DFT results

monoclinic HfTiGe2(010) surface (P2_1/m) (5.7 Å film) was studied in PBEsol, where its workfunction equals 3.95 eV.